Compound; Symmetry; Case; Method; Remark; Result
La3GaO; Pm-3m; (100) surface; RPBE; on the La2O side of (100), with the saddle 0.96 eV below the gas; barrier to splitting gaseous N2 in RPBE 0.00 eV
YPt2Cu6Au4; Immm; -; r2SCAN meta-GGA; -; volume 15.1 Å³/atom
VRb2Se3; C2/m, #12; -; r2SCAN+rVV10; -; bulk modulus 19 GPa
Al5As3S3; Pna2_1, #33; -; an optimally tuned hybrid with spin-orbit coupling; -; calculated band gap 3.68 eV